Simulation summary

Al(C₂H₅)₃/RuAl(100) (Al-terminated, Al precoverage 14.9 nm⁻²) (1.07 nm² surface supercell) was studied in rev-vdW-DF2 (remark: an adsorbed state may be short-lived; the layer is metastable), where its shortest Al_ads–Al_surf distance equals 2.62 Å, its shortest adsorbate-to-substrate C–Al bond distance equals 2.07 Å, its d_max(Al-C) within the adsorbate equals 2.46 Å and its intramolecular C–C bond length of the adsorbed species equals 1.54 Å.
Within rev-vdW-DF2, AlH(CH₃)Br on Al/Sc-terminated Al₃Sc(111) (remark: some starts fell apart, so it may be short-lived) is found to have a shortest Al_ads–Al_surf distance of 2.62 Å, a shortest adsorbate-to-substrate Al–Sc bond distance of 2.90 Å, a shortest adsorbate-to-substrate Br–Sc bond distance of 2.88 Å, a shortest adsorbate-to-substrate H–Al bond distance of 1.82 Å, a shortest adsorbate-to-substrate H–Sc bond distance of 2.11 Å and a d(Al–Br) in the adsorbate of 2.43 Å.
Al(CH₃)ClI on the Al-terminated (001) surface of θ-phase CuAl₂ was studied in rev-vdW-DF2, where its shortest Al_ads–Al_surf distance equals 2.57 Å, its shortest adsorbate-to-substrate Cl–Al bond distance equals 2.40 Å, its shortest adsorbate-to-substrate I–Al bond distance equals 2.81 Å, its d(Al–C) in the adsorbate equals 1.96 Å, its d(C–H) in the adsorbate equals 1.10 Å and its d(Al–Cl) in the adsorbate equals 2.34 Å.
AlH2Cp adsorbed on Al-terminated Al3Ta(110) was studied in rev-vdW-DF2, where its shortest Al_ads–Al_surf distance equals 2.61 Å, its shortest adsorbate-to-substrate Al–Ta bond distance equals 2.67 Å, its shortest adsorbate-to-substrate H–Al bond distance equals 1.78 Å, its maximum C–C bond distance in the adsorbate equals 1.45 Å, its d(Al–C) in the adsorbate equals 2.10 Å and its d(Al–H) in the adsorbate equals 1.77 Å.